orthorhombic Mn<sub>2</sub>CoB<sub>2</sub> (space group Cmmm) by r2SCAN → a-axis length 2.936 Å, lattice parameter b 10.56 Å, c-axis length 2.960 Å
WPdSi (space group Pnma) by optB86b-vdW → electronic DOS in a window of about ±0.4 eV centered on the Fermi energy 0.612 states/eV per atom